When Mo((CH3)3CN)2(N(CH3)2)2 adsorbed on Mo(110) precovered with 4.6 CO per nm² (slab cell with a surface area of 1.75 nm²) is calculated with r2SCAN+rVV10//rev-vdW-DF2 (remark: the same calculation in rev-vdW-DF2 missed its lab check on clean surfaces), the ΔE_ads (negative for stable adsorption) is -5.10 eV and the change in adsorption energy relative to the clean surface (positive = weaker binding) is 0.18 eV.
We ran HSE06-D3(BJ)//r2SCAN+rVV10 on the etch step (*N)2(*NH)SiF + HCl(g) → (*N)(*NH)SiClF + *NH (HCl breaking the Si-N back bond (to *N)) on β-phase Si₃N₄(0001) with mixed surface termination, 6.0 NH₂ plus 6.0 NH per nm² (1.50 nm² slab cell) (remark: r2SCAN+rVV10 missed its lab check on barriers; a higher saddle may lie on the way; the saddle covers only a later part of the step) and found that its ΔE‡ relative to the adsorbed state is 2.70 eV and its TS energy relative to separated reactants is 1.57 eV.
When Ir migration by the interstitial mechanism in TaN in P-62m is calculated with r2SCAN (remark: not checked against measurements; may not be converged with the cell's size), the formation energy of the highest transition state for Ir migration, referenced to bulk Ir is 11.00 eV.
We ran r2SCAN+rVV10 on the reaction O-Si(SiCl3)Cl2* + N2H4 → O-Si(SiCl3)Cl(NHNH2)* + HCl (co-reactant's ligand exchange; following O-H* + Si2Cl6 → O-Si(SiCl3)Cl2* + HCl; the grafted Si is bonded to one O of the surface; SiCl3 = trichlorosilyl) on hydroxylated α-cristobalite SiO₂(101) (single silanols, 4.9 OH/nm²) (A_cell = 1.63 nm²) (remark: the saddle covers only part of the step) and found that its saddle-point distance R(H···Cl) of the bond formed in the reaction is 1.94 angstrom, its saddle-point distance R(Si···N) of the bond formed in the reaction is 1.88 angstrom, its TS bond length of the scissile N-H bond is 1.06 angstrom and its TS bond length of the scissile Si-Cl bond is 2.97 angstrom.
We ran RPBE//rev-vdW-DF2 on the reaction CH4* → CH3* + H* on Si-terminated CoSi2(111) precovered with 5.4 CH3 per nm² (1.12 nm² cell) (remark: the surface itself rearranges) and found that its activation barrier relative to the adsorbed reactant is 1.69 eV, its Ea,app (from the gas-phase reactant) is 1.78 eV and its change in transition-state energy from the clean surface, with both energies relative to the gas is 0.16 eV.
We ran r2SCAN on the Ge_Cu substitution at the CSL Σ5 (310)[001] symmetric tilt boundary in θ CuAl₂ (Cu substitutional site, 2.0 Å off the boundary plane, 1 solute/0.91 nm²) (remark: not checked against measurements) and found that its segregation energy from substitutional solution in the CuAl₂ bulk (negative when the solute is bound) is -0.11 eV.
When an ordered monolayer of the sulfonic acid C8H18O3S (R-SO3H → RSO3* + H*, R = octyl, H* on a surface anion) on clean β-Ga₂O₃(010) (coverage 4.37 molecules nm⁻², 3 per surface cell) is calculated with r2SCAN+rVV10 on rev-vdW-DF2 geometries (remark: this kind of calculation missed its lab check; such changes were mostly too negative), the change in work function after coating, taken as the vacuum-level step with band bending neglected is -1.18 eV.
When aqueous [Fe(C3H3O4)(H2O)5]⁺ (octahedral, quintet, ligand bound by 1 carboxyl O, protonated at carboxyl O; ligand, in any protonation state: malonate) is calculated with ωB97M-V/SMD//B3LYP-D4 with no outer waters, the Wiberg index of the iron–carboxyl oxygen bond is 0.22 and the Fe–O(water) Wiberg bond order is 0.15.
We ran HSE06 on aluminum and vanadium co-doped tetragonal-phase HfO₂ (P42/nmc), at 9.38% and 9.38% of cation sites, respectively (relaxed lattice parameters and positions (zero stress), one Hf₂₆Al₃V₃O₆₄ SQS, no configurational averaging) (remark: the same calculation in r2SCAN+rVV10 missed its lab check; the tetragonal cell is distorted, and is tetragonal only on average) and found that its average clamped static dielectric constant is 25.4, its smallest principal component of the clamped static dielectric tensor is 17.3, its intermediate principal clamped static permittivity ε^S is 24.7 and its largest eigenvalue of the static dielectric tensor at fixed strain is 34.0.
When an O atom (bonded to 4 In; to 3 In without the defect; 3.75 Å from the defect) at interstitial H (charge +1; as a hydroxyl; nearest metals Ga at 2.7 Å, Ga at 2.7 Å, In at 2.8 Å, In at 2.8 Å and In at 3.0 Å) in amorphous In-Ga-Zn oxide (In:Ga:Zn = 4:1:1) is calculated with r2SCAN (remark: such values missed their lab check; a learned potential made the glass; the sign means little, as η is near 1), the oxygen-17 quadrupolar coupling C_Q is -1.97 MHz and the EFG asymmetry parameter η is 0.95.
We ran HSE06-D3(BJ)//r2SCAN+rVV10 on the reaction O-H* + In(NMe2)3 → O-In(NMe2)2* + HNMe2 (first ligand exchange) on InGaZnO₄ (amorphous, OH coverage 6.9 nm⁻²) (A_cell = 1.16 nm²) (remark: r2SCAN+rVV10 missed its lab check on barriers; a barrierless path may exist; a higher saddle may lie on the way; a lower path may exist; one patch of a glass that a learned potential made) and found that its transition-state energy above the adsorbed reactants is 0.68 eV, its ETS relative to the separated reactants is -2.48 eV and its reverse activation barrier Ea,r with respect to the adsorbed products is 0.07 eV.
We ran DD-r2SCAN on the point defect Si_{Al} in α-aluminum(III) oxide (total magnetic moment 1 μB for q = -2 and 0 μB for q = -3) and found that its offset ΔQ of the potential energy curve minima for charge states -2 and -3 is 5.45 amu^½ Å and its peak atomic displacement for the -2/-3 charge-state pair is 0.79 angstrom.
When a Zn atom (bonded to 4 O; 2.92 Å from the defect) at an O vacancy holding one H (charge +1; as H on metal; the missing O was bonded to 2 In, 1 Ga and 1 Zn; nearest metals In at 2.0 Å, In at 2.1 Å, Ga at 2.7 Å, Zn at 2.9 Å and Zn at 3.0 Å) in amorphous In-Ga-Zn oxide (In:Ga:Zn = 3:2:1) is calculated with LAK on r2SCAN geometries (remark: such values missed their lab check; a learned potential made the glass), the C_Q(⁶⁷Zn) is 28.9 MHz.
When yttrium-doped HfO₂ in the polar Pca2_1 phase, Y on 6.25% of cation sites with compensating V_O on 1.56% of O sites ((001) layer under equibiaxial strain of -3%, one Hf₃₀Y₂O₆₃ special quasi-random cell, domain-wall-free switching with interchange of spacer and polar sublayers) is calculated with LDA (remark: the same calculation in r2SCAN+rVV10 missed its lab check; real films switch at far lower fields), the ideal coercive field from the steepest point of the switching energy profile, forward is 13.2 MV/cm and the intrinsic coercive field from the maximum slope of the switching path, backward is 10.2 MV/cm.
When the etch step CHF3(g) → CHF2 (on 1 P) + F (on 1 Ga) (CHF3 breaking its C-F bond) on clean (110) surface of GaP (1.25 nm² slab cell) is calculated with RPBE//r2SCAN+rVV10 (remark: not checked against measurements), the ΔE‡ relative to the adsorbed state is 1.54 eV, the TS energy relative to separated reactants is 1.66 eV, the Ea,rev is 1.98 eV and the overall barrier (largest rise from any state to a later one) is 1.66 eV.
We ran r2SCAN on indium monophosphide in P6₃mc, No. 186 (B4 structure, fully relaxed (pure) shear in the (0001)[2-1-10] system) and found that its small-strain shear modulus is 28.2 GPa.
When a Si vacancy with added 2 H near the interface of pseudomorphic Si0.75Ge0.25 on Si(001) (3.4 Å into the Si0.75Ge0.25 from interface 1) is calculated with HISS (remark: one site in one model; a nearby site is lower; a lower state of another sort isn't counted; not checked against measurements), the final-minus-initial energy of the passivation reaction, exchanging atoms with molecular H₂, at EF = Ev + Eg/2 of Si₀.₇₅Ge₀.₂₅ is -1.89 eV.
We ran PW6B95-D3(BJ)//ωB97X-D3(BJ) on the gas-phase ligand exchange InH2Cl + BH3 → InH3 + BH2Cl (remark: not checked against measurements) and found that its H(products) − H(reactants) at 298 K is 25.2 kJ/mol.
We ran harmonic transition-state theory on r2SCAN+rVV10//rev-vdW-DF2 on hydrogen transfer from adsorbed BH₂N(C(CH₃)(NCH₃))(CH₃) to the Ru(0001) surface leaving adsorbed BHN(C(CH₃)(NCH₃))(CH₃) (remark: the same calculation in rev-vdW-DF2 missed its lab check on barriers; a lower, chelated state may have been missed) and found that its log₁₀ of the forward rate constant kf (s⁻¹) at 200 °C is 12.4, its log₁₀ of the forward rate constant kf (s⁻¹) at 300 °C is 12.6 and its log₁₀ of the forward rate constant kf (s⁻¹) at 400 °C is 12.8.
We ran r2SCAN+rVV10 on the removal of one surface atom as H2O(g) on fluorinated anatase TiO2(101), with 5.2 terminal F and 5.2 bridging F per nm², after adsorbing 3.4 HF per nm² (1.16 nm² slab cell) (remark: not checked against measurements; a rebuilt layer, which a real surface needn't reach; an upper bound) and found that its lowest-energy removal cost among the sites examined, any ligands taken off the surface is 1.29 eV.
When the etch step CH3Cl(g) → CH3 (on 1 As) + Cl (on 1 In) (CH3Cl breaking its C-Cl bond) on bare InAs(110) slab (A_cell = 1.57 nm²) is calculated with r2SCAN+rVV10 (remark: charges from the smooth valence density), the partial charge (Bader) on the reacting indium at the transition state is 0.88 e, the partial charge (Bader) on the reacting carbon at the transition state is -0.14 e and the partial charge (Bader) on the reacting chlorine at the transition state is -0.48 e.
When Ru on Al's site in InAlP2 in P-4m2 is calculated with r2SCAN, the Bader charge on Ru for defect charge state q = +1 is 0.25 e and the Bader charge on Ru for defect charge state q = 0 is 0.24 e.
We ran r2SCAN on an O atom (bonded to 2 In and 2 Zn; 3.88 Å from the defect) at an O vacancy holding one H (charge -1; as H on metal; the missing O was bonded to 2 In and 2 Zn; nearest metals Zn at 1.9 Å, In at 2.1 Å, In at 2.3 Å, Zn at 2.7 Å and Zn at 3.2 Å) in amorphous indium-zinc oxide (1:2 In:Zn) (remark: not checked against measurements; a learned potential made the glass; it may ionize in a larger cell; metals trap two of the electrons, and in HSE06 such forms are almost never as stable as charge +1; without the cell's charged background, about 0.2 eV higher per unit of positive charge; with the core hole its sign may differ) and found that its initial-state contribution to the O 1s binding energy shift from the average over O atoms in the defect-free film is 0.62 eV and its O 1s BE shift (initial state only, same atom, defective minus pristine) is 0.03 eV.
When dissolved Ca in NiAl in Pm-3m (rich limits set by the pure elements or spontaneous vacancies, ignoring other compounds) is calculated with r2SCAN (remark: this method missed its lab check), the equilibrium activation energy Q for diffusion via Al vacancies in the Ni-rich limit, measured from its lowest-energy site is 2.70 eV and the activation energy for Al-vacancy-mediated diffusion at equilibrium under Al-rich conditions, referenced to the most stable site is 3.75 eV.